Computed values

Formula; Symmetry; Case; Functional; Remark; Result
Ta2Si; I4/mcm; free-standing 0.98 nm diameter [001] nanowire, 24 atoms per repeat, as Ta16Si8; r2SCAN; "partly reconstructed from the ideal cut; magnetic here, unlike the bulk, perhaps spuriously; functionals differ widely on its moments"; DOS at EF 0.493 states/(eV atom)
Os₂Al₃; I4/mmm; free-standing 0.71 nm thick (001) film, 5 atomic layers, both faces Al-terminated and cut 1.26 Å above the next Os layer; PBEsol on rescaled r2SCAN geometries; -; DOS at EF 0.218 states/(eV atom)
W; Im3̄m; randomly placed Mo atoms on W sites, 6.0 per 100 lattice sites; LDA on PBEsol geometries; -; DOS at EF 0.47 states/(eV atom)
Ni₂Al₃; P3̄m1; free-standing 1.08 nm diameter [2-1-10] nanowire, 27 atoms per repeat, as Al16Ni11; r2SCAN; -; DOS at EF 0.431 states/(eV atom)
Mo; Im3̄m; randomly placed In atoms on Mo sites, 3.0 per 100 lattice sites; PBEsol; -; DOS at EF 0.57 states/(eV atom)
CuAl₂; I4/mcm; randomly placed Nb atoms on Al sites, 11.9 per 100 lattice sites, or 18% of the Al sites; PBEsol; -; DOS at EF 0.42 states/(eV atom)
Ru₇₂Si₁₈N₁₀ as a non-crystalline solid; -; melt-quenched; PBEsol; a learned potential made the glass; DOS at EF 0.82 states/(eV atom)
ZrSi₂; Cmcm; free-standing 3.96 nm thick (010) film, 26 atomic layers, both faces Si-terminated and cut 2.14 Å above the next Zr layer; r2SCAN; -; DOS at EF 0.291 states/(eV atom)
PdSi; Pnma; free-standing 0.45 nm diameter [100] nanowire, 6 atoms per repeat, as Pd3Si3; r2SCAN; partly reconstructed from the ideal cut; Fermi-level density of states D(EF) after broadening (EF lying in the energy gap) 0.0011 states/(eV atom)
OsAl; Pm3̄m; free-standing 0.64 nm thick (110) film, 3 atomic layers; r2SCAN; -; DOS at EF 1.01 states/(eV atom)
Ta; Im3̄m; randomly placed Pd atoms on Ta sites, 12.0 per 100 lattice sites; r2SCAN on PBEsol geometries; -; DOS at EF 0.88 states/(eV atom)
HfN; Fm-3m; free-standing 1.02 nm diameter [100] nanowire, 32 atoms per repeat, as Hf16N16; PBEsol on rescaled r2SCAN geometries; -; DOS at EF 0.737 states/(eV atom)
Ir; Fm3̄m; randomly placed Sb atoms on Ir sites, 12.0 per 100 lattice sites; PBEsol; -; DOS at EF 0.92 states/(eV atom)
Al; Fm3̄m; randomly placed Pd atoms on Al sites, 12.0 per 100 lattice sites; PBEsol; -; DOS at EF 0.37 states/(eV atom)
TaSi₂; P6₂22; free-standing 1.75 nm thick (0001) film, 8 atomic layers; r2SCAN; -; DOS at EF 0.559 states/(eV atom)
NiSi; Pnma; randomly placed Zn atoms on Si sites, 12.0 per 100 lattice sites, or 24% of the Si sites; PBEsol; a cell changed shape, which a film might not allow; DOS at EF 0.28 states/(eV atom)
RuAl; Pm-3m; randomly placed Zn atoms on Ru sites, 2.8 per 100 lattice sites, or 6% of the Ru sites; r2SCAN on PBEsol geometries; -; DOS at EF 0.69 states/(eV atom)
Nb₃Al; Pm3̄n; randomly placed Al atoms on Nb sites, 6.2 per 100 lattice sites, or 8% of the Nb sites; PBEsol; -; DOS at EF 1.1 states/(eV atom)
Co₂Si; Pnma; randomly placed Si vacancies, 3.1 per 100 lattice sites, or 9% of the Si sites, begun with parallel moments; r2SCAN on PBEsol geometries; "any ferromagnetism of this host is weak, and may not be real; this functional tends to overestimate metals' moments"; DOS at EF 0.62 states/(eV atom)
NiSi₂; Fm3̄m; randomly placed Co atoms on Ni sites, 12.1 per 100 lattice sites, or 36% of the Ni sites; PBEsol; -; DOS at EF 0.13 states/(eV atom)
Pt₂Al₃; P3̄m1; free-standing 3.11 nm thick (0001) film, 30 atomic layers, both faces Al-terminated and cut 0.97 Å above the next Pt layer; RPBE on rescaled r2SCAN geometries; -; DOS at EF 0.202 states/(eV atom)
TaC; Fm3̄m; free-standing 1.12 nm thick (100) film, 5 atomic layers; PBEsol on rescaled r2SCAN geometries; -; DOS at EF 0.319 states/(eV atom)
HfSi₂; Cmcm; free-standing 0.83 nm thick (110) film, 14 atomic layers, both faces Si-terminated and cut 0.38 Å above the next Si layer; PBEsol on rescaled r2SCAN geometries; -; DOS at EF 0.350 states/(eV atom)
Re; P63/mmc; free-standing 0.63 nm thick (10-11) film, 6 atomic layers, both faces Re-terminated and cut 0.35 Å above the next layer; PBEsol + non-self-consistent spin-orbit coupling on rescaled r2SCAN geometries; -; DOS at EF 1.19 states/(eV atom)
TiSi; Pnma; randomly placed N atoms on Si sites, 6.2 per 100 lattice sites, or 12% of the Si sites; PBEsol; many defects may have changed form on relaxing; DOS at EF 0.47 states/(eV atom)
Al₃Hf; I4/mmm; free-standing 0.48 nm diameter [110] nanowire, D022 structure, 6 atoms per repeat, as Al4Hf2; r2SCAN; "partly reconstructed from the ideal cut; magnetic here, unlike the bulk, perhaps spuriously; another spin state competes"; DOS at EF 0.357 states/(eV atom)
CoSi; P2₁3; free-standing 1.75 nm thick (100) film, 32 atomic layers, both faces Co/Si-terminated and cut 0.87 Å above the next Co/Si layer, with 5.2 F atoms/nm² adsorbed in an ordered layer on the top face; r2SCAN; "magnetic here, unlike the bulk, perhaps spuriously; functionals differ widely on its moments"; electronic density of states D(EF) per atom of the conducting material 0.290 states/(eV atom)
Al₃Sc; Pm3̄m; randomly placed interstitial B atoms, 5.8 per 100 lattice sites; LDA on PBEsol geometries; -; DOS at EF 0.36 states/(eV atom)
Cu₂Al₃; P3̄m1; free-standing 0.78 nm thick (10-10) film, 7 atomic layers, both faces Al-terminated; RPBE on rescaled r2SCAN geometries; -; DOS at EF 0.401 states/(eV atom)
Au; Fm3̄m; free-standing 1.19 nm thick (111) film, 5 atomic layers, with 6.8 O atoms/nm² adsorbed in an ordered layer on the top face; RPBE on rescaled r2SCAN geometries; partly reconstructed from the ideal cut; electronic density of states D(EF) per atom of the conducting material 0.368 states/(eV atom)
TaN; Fm3̄m; free-standing 1.1 nm thick (100) film, 5 atomic layers; PBEsol on rescaled r2SCAN geometries; -; DOS at EF 0.514 states/(eV atom)
TaP; I4₁md; free-standing 3.04 nm thick (112) film, 28 atomic layers, unlike faces with the top one Ta-terminated; r2SCAN; "magnetic here, unlike the bulk, perhaps spuriously; functionals differ widely on its moments"; DOS at EF 0.230 states/(eV atom)